Calculated properties

| Crystal | Space group | System | Method | Surface energy γ [J m⁻²] |
|---|---|---|---|---|
| Sr₃Ga₂O₆ | I4/mmm, no. 139 | (101)-oriented surface | r2SCAN+rVV10 | 1.1 |
| Zr2Co2Zn | P4/mbm | (111) surface | r²SCAN | 1.9 |